Simulation summary

BEEF-vdW run on orthorhombic chromium monoboride (remark: doubtful: it includes the strain energy of another functional's geometry) finished: E_f = -0.51 eV per atom [lab value: formation enthalpy = -75.4 kJ/mol, or -0.391 eV/atom (orthorhombic)]
GGA-PBEsol run on Co₂MgNb in Fm3̄m, cubic finished: E_f = -0.07 eV per atom
r²SCAN run on Cu₃P₂Y in P3̄m1, trigonal finished: E_f = -0.65 eV per atom
r²SCAN run on Cs₂LuScTe₄ in R3̄m, rhombohedral, superlattice with 2/2 periodicity finished: E_f = -1.53 eV per atom
SevenNet-l3i5 (machine-learned potential) run on AuCuIn₂Pt₄ in P4/mmm, tetragonal, superlattice with 1/1 periodicity finished: E_f = -0.36 eV per atom
r²SCAN+D3(BJ) run on Nb2S in P4/nmm finished: E_f = -0.83 eV per atom
GGA-PBEsol run on ordered In₀.₅Ga₁.₅NAs in P4̄m2, tetragonal finished: E_f = -0.10 eV per atom
HSE06 run on BCPt₆Sr₂ in P4mm, tetragonal, superlattice with 2/2 periodicity finished: E_f = -0.49 eV per atom
PET-OMat-S (machine-learned potential) run on GeNiPtSr in P2/m, monoclinic, superlattice with 1/1 periodicity finished: E_f = -0.57 eV per atom
r²SCAN run on ordered Cs₂.₅K₀.₅Sb₀.₅As₀.₅ in P6̄m2, hexagonal, superlattice with 1/1 periodicity finished: E_f = -0.46 eV per atom
OFR2 run on GePtSiY in Amm2, orthorhombic, superlattice with 1/1 periodicity (remark: doubtful: it includes the strain energy of another functional's geometry) finished: E_f = -0.91 eV per atom
GGA-PBEsol run on AlGa₂Ni₂ in P3̄m1, trigonal finished: E_f = -0.52 eV per atom
r²SCAN run on Au₂InSn in P3̄m1, trigonal, superlattice with 2/2 periodicity finished: E_f = -0.22 eV per atom
PET-OMat-S (machine-learned potential) run on AgIn₄LiSn₂Sr₂ in Amm2, orthorhombic, superlattice with 1/1 periodicity finished: E_f = -0.38 eV per atom
GGA-PBEsol run on Au₃NbZn₂ in P4/mmm, tetragonal finished: E_f = -0.22 eV per atom
r²SCAN run on Al₂AsBiH₂Rb₂ in Pc, monoclinic, superlattice with 2/2 periodicity finished: E_f = -0.46 eV per atom
GGA-PBEsol run on ordered Si₀.₅Ge₀.₅S₂ in I4̄, tetragonal, superlattice with 1/1 periodicity finished: E_f = -0.51 eV per atom
SevenNet-0 (machine-learned potential) run on Ta3Nb3Zn2 in R32, 1 + 1 superlattice finished: E_f = 0.00 eV per atom
MACE-MPA-0 (machine-learned potential) run on MnFeNi4Ga2 in P4/mmm finished: E_f = -0.27 eV per atom
GGA-PBEsol run on AsPSiZn in P4̄, tetragonal, superlattice with 2/2 periodicity finished: E_f = -0.23 eV per atom
r²SCAN run on ordered Hf₀.₅Zr₀.₅C in P6₃/mmc, hexagonal finished: E_f = -1.02 eV per atom
r²SCAN run on AgAuCu₄ in Amm2, orthorhombic, superlattice with 1/1 periodicity finished: E_f = 0.02 eV per atom
SevenNet-0 (machine-learned potential) run on Cu5Au5Sn2 in P21, 2 + 2 superlattice finished: E_f = -0.01 eV per atom
mBEEF run on delafossite silver indium oxide in R3̄m, rhombohedral (remark: doubtful: it includes the strain energy of another functional's geometry) finished: E_f = -1.24 eV per atom